Simulation summary

Ge(100)-(2×1) with coadsorbed OH and H (one pair per dimer, all OH along one edge of the dimer row), band of the Hf-N stretch of N bonded to two C and Hf (mixed with the rock of CH3 bonded to N; symmetric N-C stretch of CH3 bonded to N; 2 modes per cell) at the reacting site after the step O-H* + Hf(NMe2)4 → O-Hf(NMe2)3* + HNMe2, in-plane cell area of 1.3 nm² by rev-vdW-DF2 (remark: not checked against measurements; the product may have lower forms) → out-of-plane IR intensity per cell 8.9 km/mol
reaction NiH(tmeda)Cl* → Ni(tmeda)Cl* + H* on Ni(111), tmeda: tetramethylethylenediamine by harmonic transition-state theory on r²SCAN+rVV10//rev-vdW-DF2 (remark: the same calculation in rev-vdW-DF2 missed its lab check on barriers) → base-10 logarithm of the forward reaction rate constant in s⁻¹ at 200 °C 10.7, base-10 logarithm of the forward reaction rate constant in s⁻¹ at 300 °C 11.1, base-10 logarithm of the forward reaction rate constant in s⁻¹ at 400 °C 11.4, log10 of the reverse rate constant in s⁻¹ at 300 °C, per site at unit coverages 11.3
zinc-blende GaAs (space group F-43m), Be on Ga's site next to S on As's site, charge 0, atom: As with 1 Be at 2.30 Å and 3 Ga at 2.44 to 2.46 Å, 2.3 Å from the defect by PBEsol ΔSCF on r²SCAN geometries (remark: such values missed their lab check; one k-point can split like atoms by about 0.3 eV) → As 3d binding energy shift with respect to the pristine bulk -0.19 eV
reaction Ir(MeCp)(chd)* → Ir(MeCp)* + chd* on Ir(211), chd: 1,3-cyclohexadiene by harmonic transition-state theory on r²SCAN+rVV10//rev-vdW-DF2 (remark: the same calculation in rev-vdW-DF2 missed its lab check on barriers; an adsorbate's ring lies on the surface, and has nearly left its metal; DFT didn't follow the whole path; an earlier saddle may be higher) → base-10 logarithm of the forward reaction rate constant in s⁻¹ at 200 °C 7.6, base-10 logarithm of the forward reaction rate constant in s⁻¹ at 300 °C 8.6, base-10 logarithm of the forward reaction rate constant in s⁻¹ at 400 °C 9.2
amorphous In-Ga-Zn oxide (In:Ga:Zn = 1:3:2), In atom (bonded to 6 O; 3.85 Å from the defect) at an O vacancy (charge 0; the missing O was bonded to 2 Ga and 2 Zn; nearest metals Zn at 1.5 Å, Ga at 1.5 Å, Zn at 2.3 Å, Ga at 2.3 Å and Ga at 3.5 Å) by HSE06 on r²SCAN geometries (remark: such values missed their lab check, which had only other elements; a learned potential made the glass) → C_Q (e²qQ/h) of ¹¹⁵In 185 MHz
amorphous SiO₂ surface with 4.1 OH groups per nm², band of the C-C stretch of CH3 bonded to C (mixed with the C-C stretch of CH2 bonded to C and Si; one mode per cell) at the reacting site after the step O-H* + Si(nPr)Cl3 → O-Si(nPr)Cl2* + HCl, in-plane cell area of 1.5 nm² by r²SCAN+rVV10 (remark: one small patch, and a learned potential made the glass; the product may have lower forms) → average length of the stretching bonds 1.523 Å, bond-projected interatomic force constant in Cartesian coordinates 18.4 eV/Å², portion of the band attributable to the stated motion 67 %
surface-hydroxylated m-HfO₂(001) (7.6 OH_br/nm²), surface O atom (bonded to 2 Hf, and to Mg of the adsorbate; 0.7 Å below the adsorbate-free surface's top heavy atom; one of 2 alike) beside the adsorbed product of the step O-H* + MgCp2 → O-Mg(C5H5)* + CpH, adsorption density 0.95 nm⁻² by r²SCAN+rVV10 (remark: the product may have lower forms) → shortest O–Hf bond 2.03 Å, maximum O–Hf bond length 2.08 Å, O–Mg bond length to the adsorbate 2.00 Å
rutile titanium(IV) oxide, substitutional Tc on the Ti site (Tc_Ti), charge -1, spin 1, about D2h symmetry, nucleus: O with 3 Ti at 1.93 to 1.99 Å, 5.39 Å from the atom with the most spin, mean of 4 alike by r²SCAN on HSE06 geometries → spin-up minus spin-down electron count in the atom's Voronoi cell 0.002 electrons